Computed values

crystal	space group	functional	result
NaHg2AcF8	P2/m	r2SCAN	splitting of the top two valence bands 0.03 eV
CuSiZr₂	P2₁/m, #11	r2SCAN	electric field gradient V_zz at Cu -1.15 ×10²¹ V/m²; Cu quadrupolar asymmetry parameter η_Q 0.70; absolute value of eQV_zz/h at the copper nucleus 6.10 MHz; highest zero-field quadrupole resonance frequency of the Cu nuclei 3.29 MHz; electric field gradient V_zz at Si 0.36 ×10²¹ V/m²; Si quadrupolar asymmetry parameter η_Q 0.52
La₂P₂PtRh	P6̄m2, #187	r2SCAN	calculated band gap with SOC 0.00 eV
BaF₇MgMo	P2₁/c, #14	r²SCAN+U	average net Bader charge per Ba atom 1.77 e; average net Bader charge per Mg atom 1.79 e; average net Bader charge per Mo atom 2.17 e; average net Bader charge per F atom -0.82 e